At the r2SCAN meta-GGA level, Ba₂Pd₃CuSb₄ (space group P4̄m2) shows a ρλ along the worst axis of 33.8 ×10⁻¹⁶ Ω m². According to r2SCAN meta-GGA, La₃RuAl₃Ge₂ (space group P6̄2m) has an unscreened free-electron (Drude) plasma energy of 2.48 eV, an unscreened plasma energy (minimum over polarisation directions) of 2.31 eV, a position of the lowest plasmon resonance of 13.85 eV, a percentage of solar radiation absorbed by an opaque slab of 50 %, a T_vis of a 10 nm film of 19 % and a width of the energy range where the principal components of Re ε differ in sign of 0.00 eV.